| Formula | Space group | System | Method | Result |
|---|---|---|---|---|
| SrPbTeO₆ | P312, trigonal | - | DFT-LDA | hole effective mass (harmonic mean over directions) 4.220 m₀ |
| LaSc₅SiSe₃S₂ | Cm, monoclinic | - | r2SCAN meta-GGA | ΔEf -1.81 eV/atom |
| LuSe₅ | Cmcm, orthorhombic | P = 4.5 GPa | r2SCAN+D3(BJ) | volume per atom 23.7 Å³ per atom |
| Pb₂ZnS₃ | I4/mmm, tetragonal | - | r2SCAN meta-GGA | volume per atom 24.4 Å³ per atom |